Simulation summary

Formula & Symmetry & System & Method & Remark & Result \\
\hline
HfSnS4 & P2_1/m & - & r2SCAN+D3(BJ) & - & hole eff. mass (directional harmonic avg.) 0.788 m_0 \\
SrCa2Al & P4mm & (110) surface, 10.9 Å film & r²SCAN & - & work function φ 2.7 eV \\
ordered MgIn0.75Ga0.25 & P4/mmm & - & r²SCAN & - & formation energy per atom -0.1 eV atom⁻¹ \\
Co5Pt3Pd2 & P4/mmm & - & PET-OMat-S (machine-learned potential) & - & K_0 152 GPa \\
MgPt3O8 & R-3m & neutral Cu_i defect, 48-atom simulation cell, with respect to the elemental phases & rVV10 & - & ΔE_f -1.5 eV \\
MoVTe4 & P-3m1 & - & LDA & doubtful: the moment doesn't fit the electron count, so bands are partly filled on this k-mesh & largest single-site spin moment (m_max) 1.213 Bohr magnetons \\
ordered Ta2Ge0.5Si0.5(101) & P4/mcc & 5.9 Å thick layer & PBEsol & - & work function φ 4.0 eV \\
4H(b)-TaSe2 & - & Pd_Ta defect (site 2 of 2), 1 in every 12 substituted & SevenNet-l3i5 (machine-learned potential) & doubtful: it includes the strain energy of another functional's geometry & substitution energy E_sub 1.4 eV \\